Simulation summary

1. aqueous cleavage of the Si-O bond of Si(OH)-O at a corner of the prism Si6O9, on the edge between its two triangles, whose other corners bear H (a cluster model of SiO2) by acid hydrolysis with H3O⁺, with 3 extra explicit water molecules and 1 M etchant, via an associative route other than the lowest route identified: PBE0-D3(BJ)/SMD//B3LYP-D4 (remark: this method missed its lab check; probably too high, as the hydronium must stay beside the bond) Gibbs energy barrier at 25 °C (largest rise from the reactants or any minimum reached first) 107.7 kJ/mol
2. HF₂⁻-mediated Ge–Si bond scission in the SiGe model cluster GeH(SiH₃)(OH)-SiH₃ in water, direct reaction in 1 M etchant without forming an adduct, 3 extra explicit solvent waters: LC-ωPBE-D3(BJ)/SMD//B3LYP-D4 (remark: this method missed its lab check; ωB97M-V's barriers for Ge and SiGe are far above those from measured etch rates) Gibbs energy barrier at 25 °C (largest rise from the reactants or any minimum reached first) 156.0 kJ/mol, log10 of the Eyring rate per bond in s⁻¹ (25 °C, 1 mol/L of etchant) -14.5
3. HCl-induced splitting of Si(OSiH₃)₂F-OSiH₃ (SiO₂ model cluster) at its Si–O bond under aqueous conditions, direct mechanism without adduct formation, not the lowest-energy route found, 3 extra explicit waters, 1 mol L⁻¹ pre-associated etchant: r²SCAN-D4/SMD//B3LYP-D4 (remark: this method missed its lab check) Gibbs energy barrier at 25 °C (largest rise from the reactants or any minimum reached first) 100.7 kJ/mol
4. the aqueous cleavage of the Si-O bond of Si(OH)3-OH by HF with acetic acid, 3 further explicit waters, etchant at 1 mol/L, its parts already together, associative path: ωB97M-V/C-PCM//B3LYP-D4 (remark: this method missed its lab check) Gibbs energy barrier at 25 °C (largest rise from the reactants or any minimum reached first) 54.8 kJ/mol, log10 of the Eyring rate per bond in s⁻¹ (25 °C, 1 mol/L of preassociated etchant) 3.2
5. the aqueous oxidation of the Si-Si bond of SiH2(OH)-SiH2F (a cluster model of silicon) by peracetic acid, 3 further explicit waters, etchant at 1 mol/L, multistep oxidation: LC-ωPBE-D3(BJ)/SMD//B3LYP-D4 (remark: this method missed its lab check) Gibbs energy barrier at 25 °C (largest rise from the reactants or any minimum reached first) 81.4 kJ/mol, log10 of the Eyring rate per bond in s⁻¹ (25 °C, 1 mol/L of etchant) -1.5
6. aqueous cleavage of the Ge-Si bond of GeH-Si at a corner of a ten-atom cage cut from silicon and capped with H, as on a (111) face, with Si elsewhere (a cluster model of SiGe) by F⁻, direct reaction in 1 M etchant without forming an adduct, 3 extra explicit solvent waters: LC-ωPBE-D3(BJ)/SMD//B3LYP-D4 (remark: this method missed its lab check; ωB97M-V's barriers for Ge and SiGe are far above those from measured etch rates) Gibbs energy barrier at 25 °C (largest rise from the reactants or any minimum reached first) 189.9 kJ/mol, log10 of the Eyring rate per bond in s⁻¹ (25 °C, 1 mol/L of etchant) -20.5
7. oxidation of the Ge–Ge bond in the Ge model cluster GeH(GeH₃)F-GeH₃ by aqueous H₂O₂, reactants plus 3 explicit H2O, etchant conc. 1 M, multistep oxidative route: ωB97M-V/C-PCM//B3LYP-D4 (remark: this method missed its lab check; ωB97M-V's barriers for Ge and SiGe are far above those from measured etch rates) Gibbs energy barrier at 25 °C (largest rise from the reactants or any minimum reached first) 135.6 kJ/mol, log10 of the Eyring rate per bond in s⁻¹ (25 °C, 1 mol/L of etchant) -11.0
8. the aqueous cleavage of the Si-N bond of Si(NH2)2-NH in the ring Si(NH2)2NH(SiH2NH) (a cluster model of silicon nitride) by acid hydrolysis with H3O⁺, 3 further explicit waters, etchant at 1 mol/L, associative path: ωB97M-V/SMD//B3LYP-D4 (remark: this method missed its lab check; probably overstates the barrier, as another protonated group would leave first; ωB97M-V's Si-N barriers are far below those from measured etch rates) Gibbs energy barrier at 25 °C (largest rise from the reactants or any minimum reached first) 23.1 kJ/mol, log10 of the Eyring rate per bond in s⁻¹ (25 °C, 1 mol/L of etchant) 8.7
9. oxidative attack by aqueous H₂O₂ on the Ge–H bond of the Ge model cluster GeH(GeH₃)₂-H, no further explicit waters, etchant at 1 mol/L, one-step oxidation: PBE0-D3(BJ)/SMD//B3LYP-D4 (remark: this method missed its lab check; a closed shell was kept, though an open one is lower; B3LYP-D4 and ωB97M-V disagree, so the saddle may be misplaced; ωB97M-V's barriers for Ge and SiGe are far above those from measured etch rates) Gibbs energy barrier at 25 °C (largest rise from the reactants or any minimum reached first) 124.3 kJ/mol, log10 of the Eyring rate per bond in s⁻¹ (25 °C, 1 mol/L of etchant) -9.0
10. aqueous cleavage of the B-N bond of B(OH)2-NHB(NH2)2 (a cluster model of boron nitride) by OH⁻, associative attack at 1 molar etchant, with 3 more water molecules included explicitly: DLPNO-CCSD(T)/CBS//B3LYP-D4 plus ωB97M-V/SMD solvation (remark: this method missed its lab check) Gibbs energy barrier at 25 °C (largest rise from the reactants or any minimum reached first) 68.4 kJ/mol, log10 of the Eyring rate per bond in s⁻¹ (25 °C, 1 mol/L of etchant) 0.8
11. aqueous cleavage of the In-O bond of In(OH)2(H2O)-OGa(OH)2(H2O) (a cluster model of an oxide of In, Ga, Zn or Sn, such as IGZO or ITO) by oxalic acid, pathway with the entering group first bound to the metal, at 1 M etchant with 3 more explicit waters: r²SCAN-D4/SMD//B3LYP-D4 (remark: this method missed its lab check; the metal has fewer neighbors than in many solids, so may react far more easily than its film; the metal may hold too few waters; ωB97M-V's barriers on metals are below measured ones; forms with a further bridge, which can be much lower, were left out) Gibbs energy barrier at 25 °C (largest rise from the reactants or any minimum reached first) 69.2 kJ/mol, log10 of the Eyring rate per bond in s⁻¹ (25 °C, 1 mol/L of etchant) 0.7
12. aqueous Si-Si hydrolysis in SiGe modeled as the SiH₂(OH)-Si(SiH₃)₂GeH₃ cluster, 3 additional explicit water molecules, pure water, direct pathway without an adduct: ωB97M-V/SMD//B3LYP-D4 (remark: this method missed its lab check) Gibbs energy barrier at 25 °C (largest rise from the reactants or any minimum reached first) 77.0 kJ/mol, log10 of the Eyring rate per bond in s⁻¹ (25 °C, in pure water) -0.7
13. acetic acid attack in water that cleaves the In–As bond of an In(OH)₂(H₂O)-AsH₂ cluster used to model InAs, with 3 more explicit water molecules and 1 mol dm⁻³ etchant, entering group attaches to the metal first, not the most favourable route found: LC-ωPBE-D3(BJ)/SMD//B3LYP-D4 (remark: this method missed its lab check; the vibrations don't confirm a saddle; the metal has fewer neighbors than in many solids, so may react far more easily than its film; the metal may hold too few waters; ωB97M-V's barriers on metals are below measured ones) Gibbs energy barrier at 25 °C (largest rise from the reactants or any minimum reached first) 84.4 kJ/mol
14. the aqueous cleavage of the Si-Sn bond of SiH3-SnH3 (a cluster model of SiGeSn) by OH⁻, 3 further explicit waters, etchant at 1 mol/L, associative path: DLPNO-CCSD(T)/CBS//B3LYP-D4 plus ωB97M-V/SMD solvation (remark: this method missed its lab check) Gibbs energy barrier at 25 °C (largest rise from the reactants or any minimum reached first) 57.9 kJ/mol, log10 of the Eyring rate per bond in s⁻¹ (25 °C, 1 mol/L of etchant) 2.7
15. Si–H oxidation in Si(GeH₃)₂(OH)–H (SiGe cluster model) by H₂O₂(aq), reactants plus 3 explicit H2O, etchant conc. 1 M, multistep oxidative route: LC-ωPBE-D3(BJ)/SMD//B3LYP-D4 (remark: this method missed its lab check) Gibbs energy barrier at 25 °C (largest rise from the reactants or any minimum reached first) 138.2 kJ/mol, log10 of the Eyring rate per bond in s⁻¹ (25 °C, 1 mol/L of etchant) -11.4
16. the aqueous cleavage of the Ge-Ge bond of GeH(SiH3)2-GeH3 (a cluster model of SiGe) by water, 3 further explicit waters, in pure water, an alternative to the lowest path found, direct path with no adduct: ωB97M-V/SMD//B3LYP-D4 (remark: this method missed its lab check; a structure keeps a stray imaginary mode; ωB97M-V's barriers for Ge and SiGe are far above those from measured etch rates) Gibbs energy barrier at 25 °C (largest rise from the reactants or any minimum reached first) 189.8 kJ/mol